Q: What does rev-vdW-DF2 on r²SCAN+rVV10 geometries give for the reaction Si-C + CH3OH → Si-OCH3 + H-C of one molecule with one Si-C bond in amorphous SiCN:H dielectric whose H atomic fraction is 39% (represented by Si36N22C28H54) (for one representative 1.9 Å Si–C bond, attacked Si coordinated by 1 N and 3 C, leaving C by 1 H and 3 Si, at 104°, 110° and 121° to the breaking bond) (remark: not checked against measurements; the glass is a bond-switching model)?
A: The energy of the pre-reaction complex relative to the gas-phase molecule and the bare glass is -0.51 eV.

Q: What does PBE0-D3(BJ) on r²SCAN+rVV10 geometries give for the reaction As-Se + H2O → As-OH + H-Se of one molecule with one As-Se bond in amorphous phase of As2Se3 (one 2.4 Å bond screened for low saddle-point and product energies, nearest neighbours 3 Se for the attacked As and 2 As for the leaving Se, whose bond angle is 86°) (remark: not checked against measurements; a learned potential made the glass)?
A: The energy of the pre-reaction complex relative to the gas-phase molecule and the bare glass is 0.69 eV.